harmonic transition-state theory on r2SCAN+rVV10//rev-vdW-DF2 predicts that CH<sub>3</sub>OH(ads) → CH<sub>2</sub>OH(ads) + H(ads) on Mo(110) at an O precoverage of 8.0 nm⁻² (A = 1.12 nm²) (remark: the same calculation in rev-vdW-DF2 missed its lab check on clean surfaces' barriers) has a lg(k<sub>fwd</sub>/s⁻¹) at 200 °C of 1.7, a lg(k<sub>fwd</sub>/s⁻¹) at 300 °C of 3.5, a lg(k<sub>fwd</sub>/s⁻¹) at 400 °C of 4.8 and a log10 of the backward rate constant in site⁻¹ s⁻¹ at 300 °C and unit coverages of 2.6.
harmonic transition-state theory on RPBE//rev-vdW-DF2 gives the elementary step *CH<sub>3</sub>OH → *CH<sub>2</sub>OH + *H on Rh(211) in the presence of 1.7 adsorbed MeCp per nm² (A = 1.78 nm²) (remark: the layer has a lower arrangement that the search missed) a lg(k<sub>fwd</sub>/s⁻¹) at 200 °C of 5.6, a lg(k<sub>fwd</sub>/s⁻¹) at 300 °C of 6.7, a lg(k<sub>fwd</sub>/s⁻¹) at 400 °C of 7.5 and a log10 of the backward rate constant in site⁻¹ s⁻¹ at 300 °C and unit coverages of 5.5.
harmonic transition-state theory on r2SCAN+rVV10//rev-vdW-DF2 predicts that the reaction Ir(MeCp)(cod)* → Ir(cod)* + (MeCp)* on Ir(100) (cod: 1,5-cyclooctadiene) (remark: the same calculation in rev-vdW-DF2 missed its lab check on barriers; the path may rise further; only an estimate, as no saddle converged) has a lg(k<sub>fwd</sub>/s⁻¹) at 200 °C of 11.9, a lg(k<sub>fwd</sub>/s⁻¹) at 300 °C of 12.0, a lg(k<sub>fwd</sub>/s⁻¹) at 400 °C of 12.1, a log10 of the backward rate constant in site⁻¹ s⁻¹ at 300 °C and unit coverages of -26.1 and a log10 of the reactive sticking coefficient at 300 °C of 0.0.
harmonic transition-state theory on RPBE//rev-vdW-DF2 gives the dissociation step *HCOOH → *HCO + *OH on O/Ru(0001) with 5.9 O atoms per nm² already on the surface (A = 1.02 nm²) (remark: the barrier may be too high, as the path starts above the reactants' lowest state) a lg(k<sub>fwd</sub>/s⁻¹) at 200 °C of 0.3, a lg(k<sub>fwd</sub>/s⁻¹) at 300 °C of 2.4, a lg(k<sub>fwd</sub>/s⁻¹) at 400 °C of 3.8 and a log10 of the backward rate constant in site⁻¹ s⁻¹ at 300 °C and unit coverages of 6.8.